| crystal | symmetry | case | functional | remark | solute–vacancy binding enthalpy at 0 K (positive when the pair is bound) [eV] |
|---|---|---|---|---|---|
| dinickel silicide (Ni2Si) | No. 62 | calcium diffusing by the vacancy mechanism, substitutional on the Ni site, paired with a Ni vacancy, b < a < c setting | DFT (r2SCAN) | not checked against measurements | 0.52 |
| niobium disilicide (NbSi2) | No. 180 | rhodium diffusing by the vacancy mechanism, Si-site substitutional–vacancy pair, vacancy also on the Si site | DFT (r2SCAN) | not checked against measurements | 0.77 |
| trimolybdenum silicide (Mo3Si) | No. 223 | cadmium diffusing by the vacancy mechanism, Mo-site substitutional–vacancy pair, vacancy also on the Mo site | RPBE on r²SCAN geometries | not checked against measurements | 1.62 |
| trinickel silicide (Ni3Si) | No. 221 | niobium diffusing by the vacancy mechanism, Ni-site substitutional–vacancy pair, vacancy also on the Ni site | PBEsol on r²SCAN geometries | not checked against measurements | 0.39 |